Simulation summary

* dangling bond on twofold Si-coordinated N with H added near the Si$_{3}$N$_{4}$/Si(001) interface, d$_{int}$ = 0.6 Å (in a-Si$_{3}$N$_{4}$, from interface #2): HSE06 (remark: one site in one model; a lower structure may be missing; not checked against measurements) energy required to remove H as a free atom with E$_{F}$ at the top of the Si valence band 3.90 eV, hydrogen binding energy referenced to the free atom for a Fermi level in the middle of the silicon band gap (positive when bound) 3.34 eV, dissociation energy to release a free H atom with the Fermi level at the CBM of Si (positive if bound) 2.77 eV
* gas-phase dissociation InEt → In + C2H5: PBE0-D3(BJ)//ωB97X-D3(BJ) (remark: not checked against measurements) bond cleavage energy at 0 K 1.85 eV
* the gas-phase dissociative ionization e⁻ + YMe2(OH) → YMe2⁺ + OH + 2 e⁻: PBE0-D3(BJ)//ωB97X-D3(BJ) (remark: not checked against measurements) E$_{th}$ (thermochemical, 0 K) 10.95 eV
* alpha-quartz silicon dioxide, O–As defect pair ($\mathrm{O_{i}}$–$\mathrm{As_{Si}}$), energetically preferred configuration in each charge state: HSE06 (remark: not checked against measurements) (+1/0) defect level above the top of the valence band 2.27 eV, d(E$_{T}$ − E$_{V}$)/dp, +1/0 level 18 meV/GPa, d(E$_{C}$ − E$_{T}$)/dp, +1/0 level 87 meV/GPa
* O at the asymmetric 33.6° grain boundary (-2 -13 5)/(-3 -3 2) (Σ33) in bcc Mo, lowest arrangement found, 5.73 solute atoms per nm²: PBEsol + Landauer transport (remark: the same calculation in r2SCAN missed its lab check on pure metals' clean boundaries; a lower structure may exist) Δγ$_{GB}$ (specific resistance change from the clean GB) 0.278 fΩ m², specific resistance 1.09 fΩ m², electron reflection coefficient R (mean), (-2 -13 5) side incidence 58.1 %, electron reflection coefficient R (mean), (-3 -3 2) side incidence 57.4 %, areal Landauer conductance 0.5297 ×10¹⁵ S/m²
* V_O in amorphous In-Zn-O (In:Zn = 1:5 at. ratio), structure 3, 150 atoms per cell: HISS (remark: a learned potential made the glass; not checked against measurements; the highest saddle's energy is only estimated; corrected for the glass's own relaxation; a lower path may be missing) percolation barrier for migration, referenced to the deepest site, charge +2 1.48 eV
* amorphous form of InGaZnO$_{4}$, In atom (with a share of the trapped electrons; neighbours O at 2.19, 2.33, 2.37 and 2.40 Å; nearest metal Zn at 2.68 Å; 2.04 Å from the defect) at an O vacancy holding one H (charge -1; as H on metal; the missing O was bonded to 1 In, 1 Ga and 2 Zn; nearest metals Ga at 2.0 Å, In at 2.1 Å, Zn at 2.3 Å, Zn at 2.4 Å and In at 3.6 Å): r2SCAN ΔSCF (remark: not checked against measurements; a learned potential made the glass; it may ionize in a larger cell; metals trap two of the electrons, and in HSE06 such forms are almost never as stable as charge +1; without the cell's charged background, about 0.2 eV higher per unit of positive charge) indium 3d core-level binding energy minus its mean value in the film without defects -0.40 eV
* thermal ALD of RuAl on Al-terminated RuAl(100) from Ru(C6H6)(chd), then Al(CH3)3, then H2, doses: 10 Pa for 2 s then 100 Pa for 10 s then 100 Pa for 10 s, with 5 s purges, chd: 1,3-cyclohexadiene: a mean-field microkinetic model on r2SCAN+rVV10//rev-vdW-DF2 (worse than guessing on published processes) (remark: this model missed its lab check; growth from the precursor alone may be false; the model has no sink for the precursor's carbon, so any that stays limits growth; no growth of RuAl, with solid C favoured; that may be false, as this functional puts deposition too far uphill) net areal density of Al atoms added per cycle at 100 °C 0.00 atoms/nm², net areal density of Ru atoms added per cycle at 100 °C 0.00 atoms/nm²
* amorphous mixed oxide of indium, gallium and zinc in the atomic proportions 2:2:1, In atom (bonded to 6 O; 2.70 Å from the defect) at interstitial H (charge -1; as a hydroxyl; nearest metals Ga at 2.7 Å, In at 2.7 Å, In at 2.8 Å, In at 2.9 Å and In at 3.1 Å): r2SCAN (remark: not checked against measurements; a learned potential made the glass; metals trap two of the electrons, and in HSE06 such forms are almost never as stable as charge +1; without the cell's charged background, about 0.2 eV higher per unit of positive charge; with the core hole its sign may differ) ΔE$_{B}$(In 1s, initial state) with respect to the pristine-film In average -0.07 eV, initial-state ΔBE(In 1s) vs. the same atom without the defect 0.27 eV
* gas-phase reaction Al(C2H5)2Br → AlH(C2H5)Br + C2H4: ωB97M-V//PBE0-D3(BJ) (remark: this method missed its lab check on main-group barriers) activation enthalpy ΔH‡ at 298 K, one step 138.7 kJ mol⁻¹
* regular Si-Si bond with added F near the interface of SiO2 on Si(001), d$_{int}$ = 0.2 Å (in a-SiO$_{2}$, from interface #2): HSE06 (remark: one site in one model; a metastable level; the passivant doesn't stay bonded at the defect; this method missed its lab check) E$_{t}$ − E$_{v}$ (+1/0), Si 0.79 eV, E$_{t}$ − E$_{v}$ (0/-1), Si 0.47 eV
* single gas-phase pair of neutral Y and Ta atoms, lowest-energy state found, with respect to the isolated atoms: scalar-relativistic Hartree-Fock (remark: not checked against measurements; lacks spin-orbit coupling, which matters here) interatomic potential energy U(r) at r = 1.8 Å 7.396 eV, interatomic potential energy U(r) at r = 2 Å 3.357 eV, interatomic potential energy U(r) at r = 2.2 Å 1.250 eV
* oxygen vacancy (V_O) close to the interface between amorphous HfO$_{2}$ and amorphous In$_{3}$GaZn$_{2}$O$_{8}$, 0.5 Å into the amorphous In3GaZn2O8 from interface 2, total charge 0, reaction: the O vacancy + H2 → 2 H on its cations: r2SCAN + transition-state theory with a kT/h prefactor (remark: one path at one site in one model; may include a change elsewhere in the stack; a lower spin state wasn't relaxed; not checked against measurements) log10(k$_{reverse}$ [s⁻¹]) at 125 °C, incl. ZPE 0.0, log10(k$_{reverse}$ [s⁻¹]) at 400 °C, incl. ZPE 5.5
* [Hg(NH$_{2}$OH)(H$_{2}$O)$_{5}$]²⁺ complex in water, distorted octahedral, singlet, ligand bound by 1 amine N, protonated at O on N; ligand, in any protonation state: hydroxylamine: ωB97M-V/SMD//B3LYP-D4 with no outer waters Wiberg index of the mercury–amine nitrogen bond 0.32, lowest Hg–H2O bond order (Wiberg) 0.04, WBI_max(Hg–OH₂) 0.17
* gaseous MoCp, name: (cyclopentadienyl)molybdenum: CCSD(T)//ωB97X-D3(BJ) IE_v 6.18 eV, IE_ad 5.77 eV
* the gas-phase ligand exchange Co(CH2CHCH2)(CO)3 + Al(CH3)2Cl → CoCl(CO)3 + Al(CH2CHCH2)(CH3)2: r2SCAN-D4//ωB97X-D3(BJ) (remark: not checked against measurements) ΔH$_{rxn}$ at 298 K 147.6 kJ mol⁻¹
* gas-phase dissociation Ni(CO)2(NCMe) → Ni(CO)(NCMe) + CO, NCMe: acetonitrile: r2SCAN-D4//ωB97X-D3(BJ) (remark: not checked against measurements) bond cleavage energy at 0 K 1.60 eV
* AlN(0001), with NH2 on three in four of the top Al atoms and NH3 on the rest, F atom (no bond to the surface; accepting 3 H bonds from N) of reacted hexafluorobutadiene (split into C4HF5 (with H from the slab, on N) and F (with no bond to the surface)), coverage 1.00 per nm²: r2SCAN+rVV10 (remark: the slab has an unscreened polarization field; other products may be lower) shortest accepted hydrogen-bond distance r(H···A) with N as donor 1.31 angstrom, vertical position with respect to the top non-H surface atom prior to adsorption 1.8 angstrom
* gas-phase reaction MoOF4 + Si(OH)(OSiH3)3 → Mo(OSi(OSiH3)3)(OH)F4, second reactant: a molecular model of a lone silanol; surface modeled: silica: ωB97X-D3(BJ) (ωB97X-V for some structures) activation entropy at 298 K and 1 bar relative to the separated reactants on the singlet surface -194.8 J/(mol K), vibrational zero-point component of Δ‡H on the singlet PES referenced to the separated reactants -5.7 kJ mol⁻¹
* single gas-phase pair of neutral Mo and Lu atoms, interaction energy as a fraction of the bare internuclear repulsion, lowest state identified: scalar-relativistic r2SCAN (remark: not checked against measurements) Coulomb screening function at an internuclear distance of 1.4 Å 0.000935, Coulomb screening function at an internuclear distance of 1.5 Å 0.000589, Coulomb screening function at an internuclear distance of 1.6 Å 0.000360, Coulomb screening function at an internuclear distance of 1.8 Å 0.000101, Coulomb screening function at an internuclear distance of 2 Å -1.37e-05, Coulomb screening function at an internuclear distance of 2.2 Å -5.8e-05
* substrate-free HfO$_{2}$ film 5 cation layers thick, cut parallel to the (111) plane of the monoclinic P21/c crystal, H$_{2}$O uptake: 6 per 49 Å² per face: one-shot HSE06 on r2SCAN+rVV10 orbitals and geometries (remark: not checked against measurements; some molecules are loosely bound and turn easily; sensitive to the arrangement of H) ionisation energy minus that of the adsorbate-free film (taken from the bulk valence band edge, mean of both sides) -1.36 eV
* polar orthorhombic (Pca21) Hf$_{0.5}$Zr$_{0.5}$O$_{2}$ with Ti on 6.25% of the cation sites, on a (001) polar-phase template at -3% epitaxial strain, in its own energetically favored orientation, one Hf$_{15}$Zr$_{15}$Ti$_{2}$O$_{64}$ quasirandom configuration: PBEsol (remark: not checked against measurements) calculated band gap (counting any defect levels) 3.1 eV
* a shorted capacitor of wurtzite AlN (0001) between Cu(110) electrodes, 8 cation planes thick, fcc Cu strained to fit the film, abrupt single-domain model, planes counted from the interface that the polarization points away from: r2SCAN+rVV10 (remark: not checked against measurements) plane-resolved DOS at E = E$_{F}$ in cation plane no. 1 0.0031 per eV per cation, plane-resolved DOS at E = E$_{F}$ in cation plane no. 2 0.00097 per eV per cation, plane-resolved DOS at E = E$_{F}$ in cation plane no. 3 0.00010 per eV per cation, plane-resolved DOS at E = E$_{F}$ in cation plane no. 4 1.4e-05 per eV per cation, plane-resolved DOS at E = E$_{F}$ in cation plane no. 5 6.3e-05 per eV per cation, plane-resolved DOS at E = E$_{F}$ in cation plane no. 6 0.00045 per eV per cation
* Σ19 (116)[1-10] symmetric tilt grain boundary in bcc Ta: PBEsol with spin–orbit coupling + Landauer transport (remark: the same calculation in r2SCAN missed its lab check) specific resistance 0.655 fΩ m², mean reflection coefficient for electrons 54.2 %, areal Landauer conductance 0.8271 ×10¹⁵ S/m²